Simulation summary

crystal & case & functional & remark & result \\
\hline
Si(111) surface with each topmost Si atom bonded to one H atom & etch step (*Si)GeHF2 + HCl(g) → *SiH + GeHClF2(g) (HCl breaking the last Ge-Si back bond), supercell cross-section 1.15 nm² & transition-state theory on HSE06-D3(BJ)//r2SCAN+rVV10 with a CCSD(T) cluster correction & r2SCAN+rVV10 missed its lab check on barriers & base-10 logarithm of the reaction rate in s⁻¹ per unoccupied site, starting from the gaseous reactant at 1 Torr and 25 °C -27.7; base-10 logarithm of the reaction rate in s⁻¹ per unoccupied site, starting from the gaseous reactant at 1 Torr and 250 °C -14.7; base-10 logarithm of the reaction rate in s⁻¹ per unoccupied site, starting from the gaseous reactant at 1 Torr and 600 °C -7.7; decadic logarithm of the barrier-crossing rate constant in s⁻¹ from the adsorbed state at 25 °C -22.0; decadic logarithm of the barrier-crossing rate constant in s⁻¹ from the adsorbed state at 250 °C -7.6 \\
α-cristobalite SiO2(101) surface with 4.9 single silanols/nm² & etch step (*O)3Si(SH) + HF(g) → (*O)3SiF + H2S(g) (HF replacing SH), supercell cross-section 1.63 nm² & transition-state theory on HSE06-D3(BJ)//r2SCAN+rVV10 with a ωB97M-V cluster correction & r2SCAN+rVV10 missed its lab check on barriers & base-10 logarithm of the reaction rate in s⁻¹ per unoccupied site, starting from the gaseous reactant at 1 Torr and 25 °C -15.1; base-10 logarithm of the reaction rate in s⁻¹ per unoccupied site, starting from the gaseous reactant at 1 Torr and 250 °C -7.5; base-10 logarithm of the reaction rate in s⁻¹ per unoccupied site, starting from the gaseous reactant at 1 Torr and 600 °C -3.3; decadic logarithm of the barrier-crossing rate constant in s⁻¹ from the adsorbed state at 25 °C -12.5; decadic logarithm of the barrier-crossing rate constant in s⁻¹ from the adsorbed state at 250 °C -1.8; decadic logarithm of the barrier-crossing rate constant in s⁻¹ from the adsorbed state at 600 °C 3.9 \\
Si0.5Ge0.5(100)-(2×1), with one H on each dimer atom & etch step H2O2(g) → H2O (near the surface, with no covalent bond to it) + O (on its neighbour Ge and the site's own Si), with the surface's Ge-Si parted (the first reaction of H2O2 near the Si-Ge dimer bond of (*Ge)2(*GeH)SiH), at a site where one Si atom starts bonded to H at 1.49, Ge at 2.38, Ge at 2.39, Ge at 2.44 Å, 1.22 nm² cell & transition-state theory on HSE06-D3(BJ)//r2SCAN+rVV10 & r2SCAN+rVV10 missed its lab check on barriers; another bond may react more easily; one random arrangement of the alloy & log10 of the rate per vacant site in s⁻¹ for barrier crossing from the gas phase, 1 Torr and 25 °C -12.3; log10 of the rate per vacant site in s⁻¹ for barrier crossing from the gas phase, 1 Torr and 250 °C -5.9; log10 of the rate per vacant site in s⁻¹ for barrier crossing from the gas phase, 1 Torr and 600 °C -2.3; common logarithm of the elementary-step rate constant in s⁻¹ at 25 °C, referenced to the adsorbed state -5.5; common logarithm of the elementary-step rate constant in s⁻¹ at 250 °C, referenced to the adsorbed state 2.0 \\
clean strained Ge(001)-(2×1), ε_∥ = +1.5% & reaction AsH3(g) → AsH2* + H* (dissociative adsorption) at the two atoms of one dimer (bare Ge and bare Ge), periodic surface cell, 2.64 nm² & transition-state theory on rev-vdW-DF2//r2SCAN+rVV10 & r2SCAN+rVV10 missed its lab check on barriers & log₁₀ of the rate of crossing the barrier from the gas, per free site, in s⁻¹, at p = 1 Torr and T = 300 °C 1.4; log₁₀ of the rate of crossing the barrier from the gas, per free site, in s⁻¹, at p = 1 Torr and T = 400 °C 1.5; log₁₀ of the rate of crossing the barrier from the gas, per free site, in s⁻¹, at p = 1 Torr and T = 500 °C 1.7; log k (base 10, s⁻¹) referenced to the adsorbed state, T = 300 °C 7.0; log k (base 10, s⁻¹) referenced to the adsorbed state, T = 400 °C 7.8; log k (base 10, s⁻¹) referenced to the adsorbed state, T = 500 °C 8.4 \\
amorphous Si3N4 with 4.3 NH2 and 4.3 NH per nm² & etch step (*N)3Si(OH) + H2O(g) → (*N)2Si(OH)2 + *NH (H2O breaking the Si-N back bond, with a neighbouring group of the surface as the proton's relay), at the Si that starts bonded to O at 1.65, N at 1.74, N at 1.75 and N at 1.77 Å, whose 1.75 Å bond breaks, 1.16 nm² cell & transition-state theory on rev-vdW-DF2//r2SCAN+rVV10 & r2SCAN+rVV10 missed its lab check on barriers; its edge-sharing tetrahedra may be unusually reactive; one patch of a glass that a learned potential made; one site of one small amorphous model; the surface is metastable, as it has a lower form & base-10 logarithm of the reaction rate in s⁻¹ per unoccupied site, starting from the gaseous reactant at 1 Torr and 25 °C -25.4; base-10 logarithm of the reaction rate in s⁻¹ per unoccupied site, starting from the gaseous reactant at 1 Torr and 250 °C -13.7; base-10 logarithm of the reaction rate in s⁻¹ per unoccupied site, starting from the gaseous reactant at 1 Torr and 600 °C -7.4; decadic logarithm of the barrier-crossing rate constant in s⁻¹ from the adsorbed state at 25 °C -22.8; decadic logarithm of the barrier-crossing rate constant in s⁻¹ from the adsorbed state at 250 °C -7.8; decadic logarithm of the barrier-crossing rate constant in s⁻¹ from the adsorbed state at 600 °C 0.2 \\
2×1-reconstructed Si(001), otherwise H-terminated & reaction Ge2H6(g) → GeH3* + GeH3* (dissociative adsorption; GeH3 goes to the Si atom and GeH3 to the C atom) at the two atoms of one dimer (bare Si and bare C), periodic surface cell, 2.36 nm² & transition-state theory on HSE06-D3(BJ)//r2SCAN+rVV10 & r2SCAN+rVV10 missed its lab check on barriers & log₁₀ of the rate of crossing the barrier from the gas, per free site, in s⁻¹, at p = 1 Torr and T = 400 °C 2.2; log₁₀ of the rate of crossing the barrier from the gas, per free site, in s⁻¹, at p = 1 Torr and T = 600 °C 2.1; log₁₀ of the rate of crossing the barrier from the gas, per free site, in s⁻¹, at p = 1 Torr and T = 800 °C 2.1; log₁₀ of the rate of crossing the barrier from the gas, per free site, in s⁻¹, at p = 1 Torr and T = 1000 °C 2.2; log k (base 10, s⁻¹) referenced to the adsorbed state, T = 400 °C 8.7; log k (base 10, s⁻¹) referenced to the adsorbed state, T = 600 °C 9.5 \\
otherwise adsorbate-free GaN(10-10) slab with an applied in-plane strain of +3.0% & reaction NH3(g) + CH3* → NH2* + CH4(g) (exchange with a surface group; the molecule's H atom bonds to the surface group's C atom, and the rest of the molecule stays on the surface) at a surface Ga atom, N-H at a neighbouring site, 1.40 nm² periodic surface cell & transition-state theory on r2SCAN+rVV10 & not checked against measurements & log₁₀ of the rate of crossing the barrier from the gas, per free site, in s⁻¹, at p = 1 Torr and T = 700 °C 2.3; log₁₀ of the rate of crossing the barrier from the gas, per free site, in s⁻¹, at p = 1 Torr and T = 900 °C 2.3; log₁₀ of the rate of crossing the barrier from the gas, per free site, in s⁻¹, at p = 1 Torr and T = 1100 °C 2.4; log k (base 10, s⁻¹) referenced to the adsorbed state, T = 700 °C 5.8; log k (base 10, s⁻¹) referenced to the adsorbed state, T = 900 °C 7.2; log k (base 10, s⁻¹) referenced to the adsorbed state, T = 1100 °C 8.1 \\
amorphous InGaZnO4 with a surface OH concentration of 6.9 per nm² & reaction O-SnMe3* + H2O → O-SnMe2(OH)* + CH4 (co-reactant's ligand exchange; following O-H* + SnMe4 → O-SnMe3* + CH4; the grafted Sn is bonded to one O of the surface), periodic surface cell, 1.16 nm² & transition-state theory on HSE06-D3(BJ)//r2SCAN+rVV10 & r2SCAN+rVV10 missed its lab check on barriers; a lower path may exist; one patch of a glass that a learned potential made & log₁₀ of the rate of crossing the barrier from the gas, per free site, in s⁻¹, at p = 1 Torr and T = 100 °C -9.8; log₁₀ of the rate of crossing the barrier from the gas, per free site, in s⁻¹, at p = 1 Torr and T = 200 °C -7.4; log₁₀ of the rate of crossing the barrier from the gas, per free site, in s⁻¹, at p = 1 Torr and T = 300 °C -5.8; log₁₀ of the rate of crossing the barrier from the gas, per free site, in s⁻¹, at p = 1 Torr and T = 400 °C -4.6; log k (base 10, s⁻¹) referenced to the adsorbed state, T = 100 °C -7.6; log k (base 10, s⁻¹) referenced to the adsorbed state, T = 200 °C -3.4 \\
InF3(01-12) & ligand transfer F* + BCl3 → Cl* + BFCl2, which hands Cl to a top In atom (originally bonded to 6 F; already with 1 Cl in place of as many F), 1.17 nm² cell & transition-state theory on RPBE//r2SCAN+rVV10 & r2SCAN+rVV10 missed its lab check on barriers & log10 of the rate per vacant site in s⁻¹ for barrier crossing from the gas phase, 1 Torr and 250 °C -9.4; log10 of the rate per vacant site in s⁻¹ for barrier crossing from the gas phase, 1 Torr and 350 °C -7.7; common logarithm of the elementary-step rate constant in s⁻¹ at 150 °C, referenced to the adsorbed state -2.3; common logarithm of the elementary-step rate constant in s⁻¹ at 250 °C, referenced to the adsorbed state 0.6; common logarithm of the elementary-step rate constant in s⁻¹ at 350 °C, referenced to the adsorbed state 2.5 \\
clean InAs(110) & reaction Ga(CH3)3(g) → Ga(CH3)2* + CH3* (dissociative adsorption; Ga(CH3)2 goes to the As atom and CH3 to the In atom) at two bonded surface atoms (bare In and bare As), 1.57 nm² cell & transition-state theory on r2SCAN+rVV10 & this method missed its lab check on barriers & log₁₀ of the rate of crossing the barrier from the gas, per free site, in s⁻¹, at p = 1 Torr and T = 400 °C 3.7; log₁₀ of the rate of crossing the barrier from the gas, per free site, in s⁻¹, at p = 1 Torr and T = 550 °C 3.0; log₁₀ of the rate of crossing the barrier from the gas, per free site, in s⁻¹, at p = 1 Torr and T = 700 °C 2.5; log k (base 10, s⁻¹) referenced to the adsorbed state, T = 400 °C 9.4; log k (base 10, s⁻¹) referenced to the adsorbed state, T = 550 °C 10.0; log k (base 10, s⁻¹) referenced to the adsorbed state, T = 700 °C 10.4 \\
CaF2 (111) & ligand transfer F* + SiCl4 → Cl* + SiFCl3, which hands Cl to a top Ca atom (originally bonded to 7 F), 1.52 nm^2 surface supercell & transition-state theory on r2SCAN+rVV10 & this method missed its lab check on barriers & log10 of the rate per vacant site in s⁻¹ for barrier crossing from the gas phase, 1 Torr and 150 °C 2.0; log10 of the rate per vacant site in s⁻¹ for barrier crossing from the gas phase, 1 Torr and 250 °C 1.8; log10 of the rate per vacant site in s⁻¹ for barrier crossing from the gas phase, 1 Torr and 350 °C 1.7; common logarithm of the elementary-step rate constant in s⁻¹ at 150 °C, referenced to the adsorbed state 8.2; common logarithm of the elementary-step rate constant in s⁻¹ at 250 °C, referenced to the adsorbed state 9.1; common logarithm of the elementary-step rate constant in s⁻¹ at 350 °C, referenced to the adsorbed state 9.6 \\